First-principles data

Si on Al's site near the interface of amorphous Al2O3 on amorphous InGaZn4O7, 0.8 Å into the amorphous Al2O3 from interface 1, at a site bonded to 4 O by TASK (remark: one site in one model; shallow levels aren't counted) -> stable charge across the gap of amorphous InGaZn4O7 1 e